Calculated properties

Within HSE06 + SOC, holes in monoclinic Na2BeB2O5 (space group No. 15) (remark: The holes are so heavy that they may hop rather than move in bands, which the calculation assumes) is found to have a Seebeck coefficient at 600 K (doping 1e+18 per cm³) of 846 μV/K, a Seebeck coefficient at 600 K (doping 1e+19 per cm³) of 648 μV/K, a Seebeck coefficient at 600 K (doping 1e+20 per cm³) of 450 μV/K and a Seebeck coefficient at 600 K (doping 1e+21 per cm³) of 251 μV/K.

Within DFT (r2SCAN), iridium-193 Mössbauer spectra of rhombohedral ScIrF6 (space group No. 148) is found to have a quadrupole splitting (Ir) of 0.11 mm/s, a field gradient Vzz (Ir) of 0.72 ×10²¹ V/m² and a field gradient's asymmetry (Ir) of 0.00.

Within DFT (r2SCAN), the interchange of one Ag atom and one Te atom in monoclinic Ag2TeS3 (space group No. 9) (charge: 0) is found to have an energy to exchange two nearby atoms of 1.96 eV.

Within DFT (r2SCAN), gold-197 Mössbauer spectra of tetragonal SrAu2Si2 (space group No. 139) is found to have a quadrupole splitting (Au) of 0.44 mm/s, a field gradient Vzz (Au) of 4.15 ×10²¹ V/m² and a field gradient's asymmetry (Au) of 0.00.